First-principles data

At the HSE06 level, Li3TmS3 in R-3 shows a BTE-calculated κ_latt in the direction of easiest heat flow at room temperature (DFT-HSE06) of 3.89 W/mK.

At the isotropic Eliashberg theory in r2SCAN level, Al₃Zr₂ in Fdd2, No. 43 shows a T_c from the isotropic Eliashberg equations using r2SCAN with any SOC correction applied of 0.0 K.

According to Boltzmann equation in r2SCAN+U, alpha-lithium iron phosphate (remark: without scattering by spins) has a r2SCAN+U anisotropy ratio (max/min) of the lattice thermal conductivity at room temperature of 1.79, a smallest eigenvalue of the κ_lat tensor (r2SCAN+U, T = 300 K) of 2.34 W/mK and a r2SCAN+U BTE lattice thermal conductivity κ_lat at room temperature, averaged over x, y and z of 3.27 W/mK.

At the a fit to the RPA's screening (on r2SCAN's bands) level, Cu2BeSiTe4 in I-4 shows an inverse screening length of 1.21 Å⁻¹.

At the r2SCAN with the gap of HSE06, with independent particles level, ZrPbTl₂Se₄ in C2/c, No. 15 shows a k_film(532 nm) of 0.16 and a film refractive index at 532 nm of 4.15.

According to HSE06, with r2SCAN's spin-orbit correction, bismuth orthosilicate in I-43d, No. 220 has a computed bandgap of the photodiode absorber of 4.72 eV.

According to at 0 K, r2SCAN+rVV10, MgAg₂SiTe₄ in I-42m, No. 121 has a max. clamped EO coefficient r_ij of 5.77 pm/V, a maximum clamped electro-optic figure of merit n³r of 129.7 pm/V and a maximum clamped n³r/ε (ε along the applied field) of 13.19 pm/V.

According to HSE06, distrontium cerate in Pbam, No. 55 has a ΔH_f of -3.11 eV atom⁻¹.